DFT results

crystal & symmetry & case & theory & result \\
\hline
AgNO₃ & R3̄c & +1.5% shear deformation between [0001] and [112̄0] & PBEsol & strain energy 0.094 meV/atom; shear component of the stress tensor 0.157 GPa \\
Pb₂ZrTiO₆ & Cm & (010)-plane biaxial strain: -4.5%, cell clamped out of plane & PBEsol & strain energy 55.64 meV/atom; average in-plane normal stress (+ tensile, − compressive) -16.40 GPa \\